Simulation summary

Pb$_{2}$BrF$_{3}$ [C2/m] by HSE06 hybrid DFT -> theoretical minimum vertical gap between the valence and conduction bands 4.63 eV, theoretical band-gap energy (incl. SOC) 4.27 eV, theoretical minimum vertical band gap in the presence of SOC 4.29 eV
RbCmCl4 [P-1] by HSE06 hybrid DFT -> theoretical minimum vertical gap between the valence and conduction bands 5.97 eV, theoretical band-gap energy (incl. SOC) 5.44 eV
EuCdB$_{5}$O$_{10}$ [P2$_{1}$/c] by HSE06 hybrid DFT -> theoretical minimum vertical gap between the valence and conduction bands 2.81 eV
C$_{16}$H$_{16}$ [P2$_{1}$/c] by HSE06 hybrid DFT -> theoretical minimum vertical gap between the valence and conduction bands 3.26 eV, theoretical band-gap energy (incl. SOC) 3.26 eV